Computed values

an O vacancy holding one H in amorphous In-Si oxide (In:Si = 14:1), mean over sites by HISS + transition-state theory with r2SCAN prefactors (remark: a learned potential made the glass; not checked against measurements; in r2SCAN it would probably ionise first at some sites) => order of magnitude (log10) of the per-second rate of the lowest-barrier hop from H on metal to hydroxyl at 100 °C, charge +1 -2.6, order of magnitude (log10) of the per-second rate of the lowest-barrier hop from H on metal to hydroxyl at 250 °C, charge +1 1.9, order of magnitude (log10) of the per-second rate of the lowest-barrier hop from H on metal to hydroxyl at 400 °C, charge +1 4.4
substitutional F at the O site in a-InGaZnO with In:Ga:Zn = 5:1:6, per-site values, averaged by HSE06 (relaxed in HSE06) + transition-state theory with r2SCAN prefactors (remark: a learned potential made the glass; not checked against measurements; a lower hop is often missed; one hop doesn't show how mobile it is) => log10 of the F hopping rate in s⁻¹ over the lowest barrier, charge state +1, at 100 °C -10.9, log10 of the F hopping rate in s⁻¹ over the lowest barrier, charge state +1, at 250 °C -4.1, log10 of the F hopping rate in s⁻¹ over the lowest barrier, charge state +1, at 400 °C -0.4
an interstitial N2 molecule in amorphous In-Ga-Zn oxide (In:Ga:Zn = 1:1:4), mean over sites beside voids by DD-PBE0 + transition-state theory with r2SCAN prefactors (remark: a learned potential made the glass; not checked against measurements; a lower hop is often missed; one hop doesn't show how mobile it is) => log₁₀(k/s⁻¹) of the lowest-barrier N2 migration hop at 100 °C, q = 0 -11.9, log₁₀(k/s⁻¹) of the lowest-barrier N2 migration hop at 250 °C, q = 0 -5.0, log₁₀(k/s⁻¹) of the lowest-barrier N2 migration hop at 400 °C, q = 0 -1.1
interstitial N2 in amorphous Ga-Zn-O (Ga:Zn = 2:1), average over sites adjacent to voids by HSE06 (relaxed in HSE06) + transition-state theory with r2SCAN prefactors (remark: a learned potential made the glass; not checked against measurements; a lower hop is often missed; one hop doesn't show how mobile it is) => log₁₀(k/s⁻¹) of the lowest-barrier N2 migration hop at 100 °C, q = 0 -6.9, log₁₀(k/s⁻¹) of the lowest-barrier N2 migration hop at 250 °C, q = 0 -1.4, log₁₀(k/s⁻¹) of the lowest-barrier N2 migration hop at 400 °C, q = 0 1.6
hydrogen substituting for oxygen (H_O) in amorphous InGaZnO4 generated with a cooling rate of 270 K/ps, per-site values, averaged by r2SCAN + transition-state theory (remark: a learned potential made the glass; not checked against measurements; in r2SCAN it would probably ionise first at some sites) => log10 of the jump rate in Hz at 250 °C, lowest-barrier H hop between metal neighbours, charge state +1 0.1
oxygen vacancy in 3:1:2 amorphous In-Al-Zn oxide (In:Al:Zn cation ratio), per-site values, averaged by r2SCAN + transition-state theory (remark: a learned potential made the glass; not checked against measurements; leaves out hops that are too fast for the theory, which lowers the mean) => log10 of the vacancy hop rate (s⁻¹), lowest-barrier hop, charge state +2, 400 °C 8.3
substitutional F at the O site in a-InGaZnO with In:Ga:Zn = 1:1:2, per-site values, averaged by r2SCAN + transition-state theory (remark: a learned potential made the glass; not checked against measurements; a lower hop is often missed; one hop doesn't show how mobile it is) => log10 of the F hopping rate in s⁻¹ over the lowest barrier, charge state +1, at 100 °C -8.3, log10 of the F hopping rate in s⁻¹ over the lowest barrier, charge state +1, at 250 °C -2.2, log10 of the F hopping rate in s⁻¹ over the lowest barrier, charge state +1, at 400 °C 1.3
oxygen vacancy in amorphous In–Sn–O (In:Sn = 5:1), per-site values, averaged by HSE06 + transition-state theory with r2SCAN prefactors (remark: a learned potential made the glass; not checked against measurements) => log10 of the vacancy hop rate (s⁻¹), lowest-barrier hop, charge state +2, 100 °C 3.3, log10 of the vacancy hop rate (s⁻¹), lowest-barrier hop, charge state +2, 250 °C 6.0, log10 of the vacancy hop rate (s⁻¹), lowest-barrier hop, charge state +2, 400 °C 7.5